Computed values

Pd5Ti (Cmmm, No. 65) by r²SCAN -> E_form -0.49 eV per atom
monoclinic wolframite scandium niobate by r²SCAN, from the elastic constants -> v_L (polycrystal) 7.53 km s⁻¹, polycrystalline transverse sound velocity 3.79 km s⁻¹, θ_D from the elastic constants C_ij 552 K
O16SrVZr7 (P1, No. 1) by r²SCAN0 -> E_form -3.66 eV per atom
SmTiNi (P4/nmm) by r²SCAN -> shear modulus 36 GPa, elastic modulus (E) 95 GPa
GaO6SbSr2 (I4/m, No. 87) by r²SCAN for the defects, against the other code's G0W0 band edges -> Fermi-level limit for hole doping measured upward from the one-shot GW valence band top 2.04 eV, n-type doping limit below the G0W0 CBM -0.11 eV
AsInTe3 (R3m, No. 160) by r²SCAN -> E_form -0.17 eV per atom
ZrMnFe (Cmcm) by r²SCAN -> E_form -0.12 eV per atom
V2Fe3Pt3 (Pmmm) by r²SCAN -> magnetic moment per atom 0.47 μB per atom
Cu2ZnSnTe2Se2 (C2) by r²SCAN+rVV10 (remark: 35% if the elements aren't told apart) -> fractional area of the dominant set of symmetry-equivalent faces on the Wulff polyhedron 19 %
Ag17Cu23 (P1, No. 1) by r²SCAN -> shear modulus 26 GPa, elastic modulus (E) 73 GPa
B90Hf44Y (Cmmm, No. 65) by r²SCAN -> magnetic moment per atom 0.00 μB per atom
In2SnTe (P4/nmm, No. 129) by r²SCAN+rVV10 -> mass per unit volume 6.67 g/cc, E_hull (compound itself excluded from the hull) 189 meV atom⁻¹, E_coh 2.85 eV per atom, DOS at E_F 0.39 per eV per atom
ilmenite-type MnO3Zn by r²SCAN+U+rVV10 -> shear modulus 67 GPa, elastic modulus (E) 180 GPa
Zr6Ru7Al16 (Fm-3m) by r²SCAN+rVV10 -> cell volume per atom 15.9 Å³ per atom
ZnInAsTe (R3m), neutral Te vacancy by r²SCAN+rVV10 -> net magnetic moment of the vacancy supercell relative to the pristine supercell 0.00 μ_B
BaSrHfZrO6 (F-43m) by HSE06 -> computed band gap E_g 5.01 eV
MoO36Zn35 (P3m1, No. 156) by r²SCANh -> E_form -1.62 eV per atom
V8GaC4 (P63/mmc) by phonons alone in PBEsol, at 300 K -> electron mean free path at room temperature 9.4 nm
AcCaIn (P63/mmc, No. 194) by r²SCAN -> mass per unit volume 6.03 g/cc, E_hull (compound itself excluded from the hull) -48 meV atom⁻¹, E_coh 3.17 eV per atom, DOS at E_F 0.16 per eV per atom
MnRh2Te4 (C2/m, No. 12) by r²SCAN+rVV10 -> E_exfol 26.0 meV/Å^2
Cu4Te4Zr (I-42m, No. 121) by r²SCAN+rVV10 -> cell volume per atom 24.4 Å³ per atom
As4Ga2MgSi (I-42m, No. 121) by r²SCAN -> shear modulus 39 GPa, elastic modulus (E) 99 GPa
GaVO3 (P63/mmc) by r²SCAN+U -> computed smallest direct gap 1.34 eV
GeO8TiZr2 (P2, No. 3), (001)-oriented surface by r²SCAN -> ΔE_ads(NH3) at a metal/metalloid cation site -1.59 eV